DFT results

Within r2SCAN+rVV10, one CO molecule on free-standing monolayer h-BN with a triangular nine-atom hole (six B and three N) whose 9 rim atoms each carry one H (in its physisorption well on the way in) is found to have a distance of its centre of mass from the sheet's mid-plane of 1.84 Å, a lateral distance of its centre of mass from the defect's centre of 1.58 Å, an angle between the line from the molecule's O to its C and the normal that points away from the sheet of 115 degrees, a Bader charge of the molecule of -0.01 e, a shortest distance from the molecule's C to the sheet's N of 3.21 Å and a shortest distance from the molecule's C to the sheet's H of 2.85 Å.